Calculated properties

When tantalum niobium carbide (TaNb₂C₃) [I4/mmm] (lattice parameters set to TaNb₂N₃ values) is calculated with DFT-PBE, the mean distance to the nearest neighbour is 2.199 Å and the mean distance from the C site to its 6 nearest neighbours is 2.211 Å.
When Ge₂SeTe [P2₁/m] (shear strain of +3.6% between the [010] and [100] directions) is calculated with DFT (LDA), the energy relative to the unstrained cell is 6.198 meV/atom and the shear stress is 2.291 GPa.